Calculated properties

Formula; Symmetry; System; Theory; Remark; Result
orthorhombic BiMoN3; Ama2; -2% uniaxial strain along [100]; GGA-PBEsol; -; theoretical minimum vertical band gap 1.171 eV
tetragonal Rb2CaMgSb2; P-4m2; -; mBJ; doubtful; directional harmonic mean hole mass ⟨1/m_h*⟩⁻¹ 1.076 m0
tetragonal LuPO4 (lutetium orthophosphate); I41/amd; on the lattice of LuSbO4; DD-PBE0; -; "theoretical minimum vertical band gap 7.087 eV; 50th-percentile optical transition energy 13.07 eV"
tetragonal GeSnSTe; P4/mmm; -; PET-MAD-S 1.6 (machine-learned potential); -; "G_VRH 29.72 GPa; E_VRH 74.85 GPa; second-order elastic constant C11 87.53 GPa; second-order elastic constant C12 55.85 GPa; second-order elastic constant C13 9.04 GPa; second-order elastic constant C33 143.4 GPa"